| compound | symmetry | functional | maximum ρλ over the transport axes [×10⁻¹⁶ Ω m²] |
|---|---|---|---|
| CaMg4Rh2 | P42/mnm | DFT (r2SCAN) | 17.5 |
| NbCrB | Pnma | DFT (r2SCAN) | 22.3 |
| Mg2RuGe | P63/mmc | DFT (r2SCAN) | 17.2 |
| Bi2InTe4 | R-3m | r2SCAN+rVV10 | 40.6 |